Computed values

Within RPBE//r²SCAN+rVV10, the etch reaction LaCl3(s) + 2 CH3COOH(g) → LaCl(CH3COO)2(g) + 2 HCl(g) of LaCl3 bulk phase (space group P63/m) (remark: only r2SCAN+rVV10 has a lab check's verdict) is found to have an energy of the overall reaction per atom removed of 1.29 eV.

Within BEEF-vdW + harmonic transition-state theory on rescaled rev-vdW-DF2 geometries and vibrations, inward diffusion of O at the stepped Rh(211) surface (the most weakly bound atom of an adsorbed layer of 5.6 O atoms/nm² (4 per cell), with the others left on the surface, from its most stable site on the surface to that up to 2.15 Å deep) (remark: not checked against measurements) is found to have a log10 of the rate coefficient in 1/s at 200 °C of -11.8, a log10 of the rate coefficient in 1/s at 300 °C of -7.5 and a log10 of the rate coefficient in 1/s at 400 °C of -4.5.